rev-vdW-DF2 gives RuO3* → RuO2* + O* on Ru(0001) precovered with 5.9 I/nm² (1.02 nm² cell) (remark: this method missed its lab check on clean surfaces' barriers; the saddle has no imaginary mode on a rigid slab; any barrier to entering the layer is left out) an energy of the transition state relative to the gas-phase reactant of -2.80 eV.

rev-vdW-DF2 gives C–O bond scission in CO* to give C* + O* on the Mo(110) surface precovered with 7.1 CO/nm² (1.12 nm² cell) (remark: this method missed its lab check on clean surfaces' barriers; the barrier may be too high, as the path starts above the reactants' lowest state; any barrier to entering the layer is left out) an energy of the transition state relative to the gas-phase reactant of -0.48 eV.